Simulation summary

DFT (r2SCAN) run on Mg4SeTe3 [R3m] finished: wavenumber of the lowest-lying optical phonon at the Brillouin zone centre (negative if imaginary) = 32.69 cm⁻¹
hybrid DFT (HSE06) run on Ba2Cu3AgO4 [C2/m] finished: wavenumber of the lowest-lying optical phonon at the Brillouin zone centre (negative if imaginary) = 41.32 cm⁻¹
DFT (r2SCAN) run on HfTiSi [I4/mmm] finished: wavenumber of the lowest-lying optical phonon at the Brillouin zone centre (negative if imaginary) = 107.8 cm⁻¹
DFT (r2SCAN) run on YSc2In3N6 [P3m1] finished: wavenumber of the lowest-lying optical phonon at the Brillouin zone centre (negative if imaginary) = 67.43 cm⁻¹, average lattice thermal conductivity at 300 K = 8.226 W/mK, lattice thermal conductivity perpendicular to the c axis at 300 K = 9.308 W/mK, average κL at 300 K (isotopically pure) = 8.231 W/mK